First-principles data

rev-vdW-DF2 run on LaSc5Al4 (space group P4/mmm) (remark: doubtful: it includes the strain energy of another functional's geometry) finished: ΔH_f = -0.38 eV per atom
PBEsol run on Au6Hf2Ru (space group C2/m) finished: ΔH_f = -0.41 eV per atom